rutile VO2(100) surface (P4_2/mnm, #136), film thickness 11.4 Å / PBEsol (remark: doubtful) / work function 5.73 eV; vs experimental value: VO2 (P21/c): work function = 4.81 eV
TiSnS4 (P2/m), sheet, 2 layers / PBEsol (remark: doubtful) / work function 6.37 eV
PtNi4Al5 (P4/mmm), (110) surface, 6.1 Å film / r2SCAN / work function 4.84 eV
TiSi (Cmmm), (100) surface, 7.2 Å film / LDA / work function 4.11 eV